Computed values

| Formula | Space group | Case | Functional | Calculated direct band gap [eV] | expt. |
|---|---|---|---|---|---|
| CdAsP | I212121 | - | HSEsol | 1.675 | - |
| La₃Tl₃S₃TeSe₂ | Cm | [100]–[010] shear strain: +3.6% | PBEsol | 1.643 | - |
| ordered Hg₀.₂₅Zn₀.₅Cd₀.₂₅Te | Pm | - | revPBE0 | 1.895 | - |
| ordered Zn₂AsI₀.₅Br₀.₅ | I4̄ | - | HSE06 | 2.200 | - |
| Cd₂HfO₄ | C2/m | under biaxial strain of +2.25% in the (001) plane | DD-RSH-CAM | 4.305 | - |
| Mg₂GeO₄ (magnesium orthogermanate) | Fd3̄m | - | HSE06@PBE | 5.136 | Mg2GeO4 (spinel, Fd-3m): optical gap 5.1 eV (film, spectroscopic ellipsometry) |
| SrAgSeCl | P4/nmm | using the SrAgTeCl cell parameters | MS2 | 1.117 | - |
| GaAlSSe2 | Cc | - | HSE06 | 3.234 | - |
| Ba₂Bi₂O₂S₃ | C2/m | - | HSE06 | 2.333 | - |
| Ga2SSe2 | Imm2 | +2% biaxial strain in the (001) plane | PBEsol | 1.224 | - |
| ordered AlAs₀.₇₅Sb₀.₂₅ | Pmm2 | biaxially strained by +1% in the (001) plane, cell otherwise fixed | HSE06 | 1.531 | - |
| Rb₂TlInO₄ | P2/m | - | PBEsol | 1.473 | - |
| tetragonal silicon disulfide | - | biaxially strained by +1.6% in the (001) plane, cell otherwise fixed | HSE06 | 4.470 | - |
| GaBP₂ | P3m1 | under biaxial strain of -1.5% in the (0001) plane | HSE12s | 1.298 | - |
| ScCu₂YO₄ | P3̄m1 | - | r2SCAN+D3(BJ)-ATM | 2.701 | - |
| BaSiTeO6 | P-6c2 | - | DD-r2SCANH | 7.258 | - |